Task: estimate the transition-state theory on r²SCAN+rVV10 result for the reaction H2(g) + CH3* → H* + CH4(g) (exchange with a surface group; the molecule's H atom bonds to the surface group's C atom, and the rest of the molecule stays on the surface) at a surface In atom at the trench's edge on β2 phase of the otherwise clean InAs(001)-(2×4) surface (H bonded to a neighbouring As, A = 2.96 nm² per cell) (remark: not checked against measurements).
Answer: log10(rate/s⁻¹) per free site from the gas at 1 Torr, 400 °C -6.5, log10(rate/s⁻¹) per free site from the gas at 1 Torr, 550 °C -4.8 and log10(rate/s⁻¹) per free site from the gas at 1 Torr, 700 °C -3.6

Task: estimate the transition-state theory on RPBE//r²SCAN+rVV10 result for the reaction O-SiH2Me* + H2O → O-SiHMe(OH)* + H2 (co-reactant's ligand exchange; following O-H* + SiH3Me → O-SiH2Me* + H2; the grafted Si is bonded to one O of the surface) on OH-covered a-SiO2 with 4.1 OH sites per nm² (in-plane supercell area of 1.45 nm²) (remark: r2SCAN+rVV10 missed its lab check on barriers; one patch of a glass that a learned potential made).
Answer: log10(r/s⁻¹) per free site from the gas at 1 Torr and 100 °C -14.8, log10(r/s⁻¹) per free site from the gas at 1 Torr and 200 °C -11.7, log10(r/s⁻¹) per free site from the gas at 1 Torr and 300 °C -9.6, log10(r/s⁻¹) per free site from the gas at 1 Torr and 400 °C -8.2, log10 surface reaction rate constant (s⁻¹, from the adsorbed state, 100 °C) -6.8 and log10 surface reaction rate constant (s⁻¹, from the adsorbed state, 200 °C) -3.1

Task: estimate the transition-state theory on RPBE//r²SCAN+rVV10 result for the ligand transfer Cl* + Hhfac → hfac* + HCl, which hands hfac to the added Co atom (originally bonded to 4 Cl) on CoCl2(10-14) with one added CoCl2 unit (1.49 nm² cell) (remark: r2SCAN+rVV10 missed its lab check on barriers; a higher saddle may lie on the way).
Answer: log10(rate/s⁻¹) per free site, from the gas at 1 Torr and 150 °C -6.0, log10(rate/s⁻¹) per free site, from the gas at 1 Torr and 250 °C -5.0 and log10(rate/s⁻¹) per free site, from the gas at 1 Torr and 350 °C -4.3

Task: estimate the transition-state theory on r²SCAN+rVV10 result for the etch step (*Ge)SiF3 + HCl(g) → *GeH + SiClF3(g) (HCl breaking the last Si-Ge back bond) on Ge(111) surface with each topmost Ge atom bonded to one H atom (simulation cell of 1.25 nm²) (remark: this method missed its lab check on barriers).
Answer: log10(r/s⁻¹) for barrier crossing per vacant site from the gas at 1 Torr and 25 °C -18.1, log10(r/s⁻¹) for barrier crossing per vacant site from the gas at 1 Torr and 250 °C -9.2, log10(r/s⁻¹) for barrier crossing per vacant site from the gas at 1 Torr and 600 °C -4.3, log10 of the elementary-step rate constant in s⁻¹ from the adsorbed state at T = 25 °C -11.9 and log10 of the elementary-step rate constant in s⁻¹ from the adsorbed state at T = 250 °C -1.9

Q: What does transition-state theory on rev-vdW-DF2//r²SCAN+rVV10 give for the reaction Si-H* + SiH3(NSi2H6) → Si-NSi2H6* + SiH4 (ligand's swap with surface hydrogen) on hydrogen-passivated Si(100)-2×1 surface with one H bonded to each dimer Si atom (in-plane supercell area of 1.18 nm²) (remark: not checked against measurements)?
A: The log10(r/s⁻¹) per free site from the gas at 1 Torr and 100 °C is -16.1, the log10(r/s⁻¹) per free site from the gas at 1 Torr and 200 °C is -12.9, the log10(r/s⁻¹) per free site from the gas at 1 Torr and 300 °C is -10.8, the log10(r/s⁻¹) per free site from the gas at 1 Torr and 400 °C is -9.3, the log10 surface reaction rate constant (s⁻¹, from the adsorbed state, 100 °C) is -9.8 and the log10 surface reaction rate constant (s⁻¹, from the adsorbed state, 200 °C) is -5.4.

Task: estimate the transition-state theory on r²SCAN+rVV10 result for the etch step *SbH + HCl(g) → Cl (on 1 Ga) + *SbH-H (HCl splitting its H-Cl bond; once the site has reacted with 1 HCl) on clean (110) facet of GaSb (simulation cell of 1.58 nm²) (remark: not checked against measurements).
Answer: log10(r/s⁻¹) for barrier crossing per vacant site from the gas at 1 Torr and 250 °C 2.4, log10(r/s⁻¹) for barrier crossing per vacant site from the gas at 1 Torr and 600 °C 2.8, log10 of the elementary-step rate constant in s⁻¹ from the adsorbed state at T = 25 °C 1.4, log10 of the elementary-step rate constant in s⁻¹ from the adsorbed state at T = 250 °C 6.5 and log10 of the elementary-step rate constant in s⁻¹ from the adsorbed state at T = 600 °C 9.2

Q: What does transition-state theory on r²SCAN+rVV10 give for the ligand transfer F* + HBr → Br* + HF, which hands Br to a top Hf atom (originally bonded to 6 F) on HfF4(100) (1.52 nm² cell) (remark: this method missed its lab check on barriers; a lower path may exist; the products lie above the transition state)?
A: The log10(rate/s⁻¹) per free site, from the gas at 1 Torr and 150 °C is 3.2, the log10(rate/s⁻¹) per free site, from the gas at 1 Torr and 250 °C is 3.0, the log10(rate/s⁻¹) per free site, from the gas at 1 Torr and 350 °C is 2.9, the log10 k_ads→TS (s⁻¹) at 150 °C, adsorbed state as reactant is 6.1, the log10 k_ads→TS (s⁻¹) at 250 °C, adsorbed state as reactant is 7.4 and the log10 k_ads→TS (s⁻¹) at 350 °C, adsorbed state as reactant is 8.2.

Q: What does transition-state theory on ωB97M-V//r²SCAN+rVV10 give for the reaction H(g) + SiH2Cl* → SiH2* + HCl(g) (abstraction by a radical) at a surface C atom on otherwise H-covered diamond(111) (a neighbouring C bears H, 0.88 nm² cell) (remark: r2SCAN+rVV10 missed its lab check on barriers)?
A: The log10(rate/s⁻¹) per free site from the gas at 1 Torr, 700 °C is 1.8, the log10(rate/s⁻¹) per free site from the gas at 1 Torr, 900 °C is 2.5 and the log10(rate/s⁻¹) per free site from the gas at 1 Torr, 1100 °C is 3.0.

Q: What does transition-state theory on HSE06-D3(BJ)//r²SCAN+rVV10 give for the reaction PH3(g) + CH3* → PH2* + CH4(g) (exchange with a surface group; the molecule's H atom bonds to the surface group's C atom, and the rest of the molecule stays on the surface) at a surface Ga atom on otherwise clean GaP(110) (a neighbouring P bears H, 1.25 nm² cell) (remark: not checked against measurements)?
A: The log10(r/s⁻¹) per free site from the gas at 1 Torr and 400 °C is 0.5, the log10(r/s⁻¹) per free site from the gas at 1 Torr and 550 °C is 0.7, the log10(r/s⁻¹) per free site from the gas at 1 Torr and 700 °C is 0.9, the log10 surface reaction rate constant (s⁻¹, from the adsorbed state, 400 °C) is 3.6, the log10 surface reaction rate constant (s⁻¹, from the adsorbed state, 550 °C) is 5.1 and the log10 surface reaction rate constant (s⁻¹, from the adsorbed state, 700 °C) is 6.1.

Task: estimate the transition-state theory on r²SCAN+rVV10 result for the reaction OH* + NH3 → NH2* + H2O (surface group's replacement) on hydroxylated β-Ga2O3(010), with 5.8 terminal OH and 5.8 bridging OH per nm² (1.37 nm² cell) (remark: not checked against measurements; the barrier may be largely the molecule's release from another site; the products lie above the transition state).
Answer: log10(rate/s⁻¹) per free site from the gas at 1 Torr, 300 °C 3.0, log10(rate/s⁻¹) per free site from the gas at 1 Torr, 400 °C 2.9, log10 k_ads→TS (k in s⁻¹) at 100 °C -0.3, log10 k_ads→TS (k in s⁻¹) at 200 °C 2.5, log10 k_ads→TS (k in s⁻¹) at 300 °C 4.4 and log10 k_ads→TS (k in s⁻¹) at 400 °C 5.7

Task: estimate the transition-state theory on RPBE//r²SCAN+rVV10 result for the reaction SiH4(g) → SiH3* + H* (dissociative adsorption; SiH3 goes to the P atom and H to the In atom) at two bonded surface atoms (bare In and bare P) on (111)A-oriented InP with a clean 2×2 surface (A = 1.80 nm² per surface cell) (remark: r2SCAN+rVV10 missed its lab check on barriers).
Answer: log10(rate/s⁻¹) per free site from the gas at 1 Torr, 400 °C -6.9, log10(rate/s⁻¹) per free site from the gas at 1 Torr, 550 °C -5.0 and log10(rate/s⁻¹) per free site from the gas at 1 Torr, 700 °C -3.7

Q: What does transition-state theory on HSE06-D3(BJ)//r²SCAN+rVV10 give for the reaction SiHCl3(g) → SiHCl2* + Cl* (dissociative adsorption; SiHCl2 goes to the P atom and Cl to the Si atom) at the two atoms of one dimer (bare Si and bare P) on otherwise H-saturated Si(001)(2×1) (A = 2.36 nm² per surface cell) (remark: r2SCAN+rVV10 missed its lab check on barriers)?
A: The log10(rate/s⁻¹) per free site from the gas at 1 Torr, 400 °C is 0.2, the log10(rate/s⁻¹) per free site from the gas at 1 Torr, 600 °C is 0.4, the log10(rate/s⁻¹) per free site from the gas at 1 Torr, 800 °C is 0.5, the log10(rate/s⁻¹) per free site from the gas at 1 Torr, 1000 °C is 0.7, the log10 k_ads→TS (k in s⁻¹) at 400 °C is 7.6 and the log10 k_ads→TS (k in s⁻¹) at 600 °C is 8.5.

Q: What does transition-state theory on HSE06-D3(BJ)//r²SCAN+rVV10 give for the etch step Cl2(g) → Cl (near the surface, with no covalent bond to it) + Cl (on the site's own Si), with the surface's Si-Cl parted, which frees Cl, where Cl isn't free, but shares its unpaired electron with Cl, 2.6 Å away (the first reaction of Cl2 near the Si-N back bond (to *N) of (*N)2(*NH)SiCl) on β-Si3N4(0001) with 6.0 Cl and 6.0 NH per nm² (1.50 nm² cell) (remark: r2SCAN+rVV10 missed its lab check on barriers; a spin crossing wasn't calculated; another bond may react more easily; its electronic state is in doubt)?
A: The log10(rate/s⁻¹) per free site, from the gas at 1 Torr and 25 °C is -52.0, the log10(rate/s⁻¹) per free site, from the gas at 1 Torr and 250 °C is -28.5, the log10(rate/s⁻¹) per free site, from the gas at 1 Torr and 600 °C is -15.8, the log10 k_ads→TS (s⁻¹) at 25 °C, adsorbed state as reactant is -46.0 and the log10 k_ads→TS (s⁻¹) at 250 °C, adsorbed state as reactant is -21.2.

Q: What does transition-state theory on RPBE//r²SCAN+rVV10 give for the reaction O-H* + AlMe3 → O-AlMe2* + CH4 (first ligand exchange) on AlN(10-10) surface with one OH bonded to each topmost Al atom and one H to each topmost N atom (in-plane supercell area of 0.93 nm²) (remark: r2SCAN+rVV10 missed its lab check on barriers)?
A: The log10(r/s⁻¹) per free site from the gas at 1 Torr and 400 °C is -3.3, the log10 surface reaction rate constant (s⁻¹, from the adsorbed state, 100 °C) is 5.6, the log10 surface reaction rate constant (s⁻¹, from the adsorbed state, 200 °C) is 7.1, the log10 surface reaction rate constant (s⁻¹, from the adsorbed state, 300 °C) is 8.1 and the log10 surface reaction rate constant (s⁻¹, from the adsorbed state, 400 °C) is 8.8.

Q: What does transition-state theory on r²SCAN+rVV10 give for the etch step H2O2(g) → H2O (near the surface, with no covalent bond to it) + O (on the site's neighbour Ge and a further Ge), with the surface's Ge-Ge parted (the first reaction of H2O2 near the Si-Ge back bond of (*Ge)(*GeH)(*Si)SiH) on H-terminated Si0.5Ge0.5(100)-(2×1) with one H per dimer atom (near the site: one Ge that starts bonded to Si at 2.40, Ge at 2.43, Ge at 2.45 and Ge at 2.45 Å, 1.22 nm² cell) (remark: this method missed its lab check on barriers; another bond may react more easily; one random arrangement of the alloy)?
A: The log10(r/s⁻¹) for barrier crossing per vacant site from the gas at 1 Torr and 25 °C is -4.4, the log10(r/s⁻¹) for barrier crossing per vacant site from the gas at 1 Torr and 250 °C is -1.2, the log10(r/s⁻¹) for barrier crossing per vacant site from the gas at 1 Torr and 600 °C is 0.8, the log10 of the elementary-step rate constant in s⁻¹ from the adsorbed state at T = 25 °C is 0.6, the log10 of the elementary-step rate constant in s⁻¹ from the adsorbed state at T = 250 °C is 5.7 and the log10 of the elementary-step rate constant in s⁻¹ from the adsorbed state at T = 600 °C is 8.5.

Q: What does transition-state theory on rev-vdW-DF2//r²SCAN+rVV10 give for the reaction H2O → OH* + H* (dissociative adsorption) on clean (111) surface of Pt (A = 1.07 nm² per surface cell) (remark: r2SCAN+rVV10 missed its lab check on barriers; its electronic state is in doubt)?
A: The log10(rate/s⁻¹) per free site from the gas at 1 Torr, 100 °C is -3.7, the log10(rate/s⁻¹) per free site from the gas at 1 Torr, 200 °C is -2.4, the log10(rate/s⁻¹) per free site from the gas at 1 Torr, 300 °C is -1.6, the log10(rate/s⁻¹) per free site from the gas at 1 Torr, 400 °C is -0.9, the log10 k_ads→TS (k in s⁻¹) at 100 °C is 1.5 and the log10 k_ads→TS (k in s⁻¹) at 200 °C is 3.6.